First-principles data

cubic Ag1 Hg1 Ti6 (Pm-3) by r2SCAN+rVV10 => shear modulus 69 GPa, Young's modulus 176 GPa